{"compound": "Hf2Ti4NbN7", "space_group": "I4mm", "system": "Zr substituting for Ti (site 4 of 4), 25% Zr", "method": "DFT (r2SCAN)", "lattice constant a [Å]": 3.123, "lattice constant c [Å]": 30.90, "mean distance from the doped site to its 6 nearest neighbours [Å]": 2.256, "change in volume per atom [%]": 3.368}